Simulation summary

- bare cubic TaN(100), distorted, reaction HfCp(NMe2)3 → Hf(C5H5)(NMe2)2* + NMe2* (HfCp(NMe2)3 = (cyclopentadienyl)tris(dimethylamido)hafnium), 1.54 nm² cell: r2SCAN+rVV10 (remark: this method missed its lab check on barriers; a structure isn't fully relaxed; the ideal slab's distortion is peculiar to this cell) transition-state energy (relative to the separated reactants) -3.23 eV
- amorphous HfO2 with 6.7×10¹⁴ OH/cm², HfCl4 adsorbed on a full inhibitor layer of 1,2-ethanedithiol (bound by ethanedithiol + OH* → C2H5S2* + H2O; 3.3 per nm²), 1.19 nm² supercell: HSE06-D3(BJ)//r2SCAN+rVV10 (remark: not checked against measurements; one patch of a glass that a learned potential made) molecular adsorption energy (negative if bound) -1.27 eV
- bare TiN(100), reaction [C2H5O]* + HfCl4 → Cl* + [C2H5O]HfCl3 at a full inhibitor layer of ethanol (bound by EtOH → C2H5O* + ½ H2; 6.7 per nm²), less one molecule per cell,, 1.78 nm² cell, gas at 10 Pa: transition-state theory on rev-vdW-DF2//r2SCAN+rVV10 (remark: not checked against measurements; from a constrained structure, not a true saddle; in the adsorbed product the ligand only bridges to the surface; the constraint may raise the top; the products lie above the transition state; with estimated vibrations) log10 of the net rate per site in s⁻¹, ignoring competing reactions (150 °C) -2.4, log10 of the net rate per site in s⁻¹, ignoring competing reactions (250 °C) -2.2, log10 of the net rate per site in s⁻¹, ignoring competing reactions (350 °C) -2.0
- clean (111) surface of copper, reaction C2H5S2* → C2H5S* + S* at a full inhibitor layer of 1,2-ethanedithiol (bound by ethanedithiol → C2H5S2* + ½ H2; 6.1 per nm²), 1.48 nm² supercell: r2SCAN+rVV10 (remark: this method missed its lab check on layers' densities and losses; a surface atom is also pulled from its site) activation barrier 1.26 eV
- bare W(110), reaction Ta(NtBu)(NMe2)3 → C10H26N4Ta* + H* (by C-H scission; Ta(NtBu)(NMe2)3 = (tert-butylimido)tris(dimethylamido)tantalum) at a full inhibitor layer of butanethiol (bound by BuSH → C4H9S* + ½ H2; 6.1 per nm²), 1.48 nm² cell, gas at 10 Pa: transition-state theory on optB88-vdW//r2SCAN+rVV10 (remark: not checked against measurements; from a constrained structure, not a true saddle; with estimated vibrations) Arrhenius activation energy of the reaction from the adsorbed state (250 °C) 6.23 eV, log10 of the rate constant of the reaction from the adsorbed state in s⁻¹ (250 °C) -50.9, log10 of the reaction probability per collision (250 °C) -64.0
- O-precovered Ru(0001) (θ = 0.25 ML, hcp hollows, 2×2 structure), HfCl4 adsorbed on a full inhibitor layer of aniline (bound by aniline → C6H6N* + ½ H2; 4.0 per nm²), less one molecule per cell,, 1.76 nm² supercell: optB88-vdW//r2SCAN+rVV10 (remark: not checked against measurements) molecular adsorption energy (negative if bound) -2.05 eV
- clean (110) surface of molybdenum, reaction C2F3O* + H2 → C2HF3O + H* at a full inhibitor layer of CF3COOH (bound by CF3COOH → C2OF3* + O* + ½ H2; 3.9 per nm²), 1.54 nm² supercell: r2SCAN+rVV10 lower bound on the transition state's imaginary frequency 564 cm-1, zero-point correction to the transition-state energy (relative to the separated reactants) 0.07 eV
- clean (110) surface of tantalum, reaction Ru(EtCp)2 → Ru(EtCp)* + EtCp* (Ru(EtCp)2 = bis(ethylcyclopentadienyl)ruthenium), 1.23 nm² supercell: optB88-vdW//r2SCAN+rVV10 (remark: r2SCAN+rVV10 missed its lab check on barriers; a higher saddle may lie on the way) transition-state energy (relative to the separated reactants) -3.20 eV
- amorphous SiO2 with 4.1×10¹⁴ OH/cm², Co(CO)3(NO) adsorbed on a full inhibitor layer of (dimethylamino)trimethylsilane (bound by SiMe3(NMe2) + H* → SiC3H9* + C2H7N; 2.8 per nm²), less one molecule per cell,, 1.45 nm² supercell: transition-state theory on optB88-vdW//r2SCAN+rVV10 (remark: not checked against measurements; one patch of a glass that a learned potential made; the slab has a lower form; with estimated vibrations) Arrhenius activation energy of molecular desorption (250 °C) 0.62 eV, log10 of the rate constant of molecular desorption in s⁻¹ (150 °C) 9.4, log10 of the rate constant of molecular desorption in s⁻¹ (250 °C) 10.8, log10 of the rate constant of molecular desorption in s⁻¹ (350 °C) 11.8
- hydroxylated monoclinic ZrO2(-111), with 4.5 bridging OH per nm², carrying the product of O-H* + MoCp2H2 → O-MoH2(C5H5)* + CpH, reaction MoH2(C5H5)* + H2 → MoH3(C5H5)* + H* (with that H on an atom that held the fragment), 1.33 nm² cell, gas at 10 Pa: transition-state theory on r2SCAN+rVV10 (remark: not checked against measurements; a higher saddle may lie on the way; an unconfirmed saddle; from a constrained structure, not a true saddle; the product can fall back, so it assumes a further step that takes 1 s) log10 of the net rate per site in s⁻¹, ignoring competing reactions (150 °C) -4.4, log10 of the net rate per site in s⁻¹, ignoring competing reactions (250 °C) -5.5, log10 of the net rate per site in s⁻¹, ignoring competing reactions (350 °C) -6.3, log10 of the net rate per site in s⁻¹, ignoring competing reactions (450 °C) -6.9
- clean (111) surface of platinum, reaction [C2H3O2]* + Hf(NMe2)4 → NMe2* + [C2H3O2]Hf(NMe2)3* (Hf(NMe2)4 = tetrakis(dimethylamido)hafnium) at a full inhibitor layer of acetic acid (bound by AcOH → C2H3O2* + ½ H2; 7.2 per nm²), less one molecule per cell,, 1.67 nm² surface unit cell, gas-phase pressure of 10 Pa: transition-state theory on optB88-vdW//r2SCAN+rVV10 (remark: not checked against measurements; from a constrained structure, not a true saddle; with estimated vibrations) log10 of the rate constant of the reaction from the adsorbed state in s⁻¹ (250 °C) -23.5
- disordered RuO2 layer on Ru(0001), with 3.8 OH per nm² (a model of ruthenium's native oxide), reaction Mo(NtBu)2(NMe2)2 → C12H29MoN4* + H* (by C-H scission; Mo(NtBu)2(NMe2)2 = bis(tert-butylimido)bis(dimethylamido)molybdenum), 1.57 nm² supercell: r2SCAN+rVV10 (remark: one patch of a glass that a learned potential made) C-H distance at the transition state (a bond that the reaction breaks) 1.64 Å, lower bound on the transition state's imaginary frequency 435 cm-1
- wurtzite-type CoO(0001) surface with a bridging OH coverage of 5.7 nm⁻² (model of the native oxide of Co), reaction [C4H9S]* + MoO2Cl2 → Cl* + [C4H9S]MoO2Cl at a full inhibitor layer of butanethiol (bound by BuSH + OH* → C4H9S* + H2O; 5.7 per nm²), less one molecule per cell,, 1.40 nm² supercell: optB88-vdW//r2SCAN+rVV10 (remark: not checked against measurements; its electronic state is in doubt; other bonds change too; this method nearly closes the oxide's gap) reaction energy (from the separated reactants to the adsorbed products) -0.53 eV
- (0001) face of beta-Si3N4 with a mixed termination of 6.0 Cl and 6.0 NH per square nanometre, reaction Ru(tmm)(CO)3 → Ru(tmm)(CO)2* + CO (Ru(tmm)(CO)3 = tricarbonyl(trimethylenemethane)ruthenium), 1.50 nm² supercell: ωB97M-V//r2SCAN+rVV10 (remark: not checked against measurements) reaction energy (from the separated reactants to the adsorbed products) 0.90 eV, reaction energy (from the separated reactants to the separated products) 1.02 eV, desorption energy of the gaseous product 0.11 eV
- (2×1)-reconstructed Si0.5Ge0.5(100) with each dimer atom capped by one H, reaction Ge-H* + MoF6 → Ge-MoF5* + HF, 1.22 nm² supercell: r2SCAN+rVV10 (remark: one random arrangement of the alloy) length of the new Mo-Ge bond in the product 2.60 Å
- amorphous MoO3 with 4.1 OH per nm² (a model of molybdenum's native oxide), reaction O-H* + Ru(tmm)(CO)3 → O-Ru(CO)3(tmm·H)* (Ru(tmm)(CO)3 = tricarbonyl(trimethylenemethane)ruthenium) at a full inhibitor layer of aniline (bound by aniline + OH* → C6H6N* + H2O; 2.7 per nm²), less one molecule per cell,, 1.46 nm² cell: rev-vdW-DF2//r2SCAN+rVV10 (remark: not checked against measurements; a structure isn't fully relaxed; one patch of a glass that a learned potential made) reaction energy (from the separated reactants to the adsorbed products) -0.32 eV